DFT results

formula; system; functional; remark; Q − Q_self for the vacancy hop, with Ru as the self-diffusing atom (barrier difference less binding) [eV]
Ge on Ru's site in amorphous Ru70Ta30; mean over sites; r2SCAN meta-GGA; "this method missed its lab check; a learned potential made the glass; sites were chosen for an easy hop of the host's atom"; -0.55
amorphous Ru70Ta30 with one Ru atom replaced by Ga; avg. over sites; r2SCAN meta-GGA; "this method missed its lab check; a learned potential made the glass; sites were chosen for an easy hop of the host's atom"; -0.51
amorphous Ru70Ta30 with one Ru atom replaced by Li; avg. over sites; PBEsol on r²SCAN geometries; "the same calculation in r2SCAN missed its lab check; a learned potential made the glass; only 2 sites gave a value; sites were chosen for an easy hop of the host's atom"; -0.44
amorphous Ru70Ta30 with one Ru atom replaced by Be; avg. over sites; r2SCAN meta-GGA; "this method missed its lab check; a learned potential made the glass; some hops differ from the host atom's; sites were chosen for an easy hop of the host's atom"; -0.08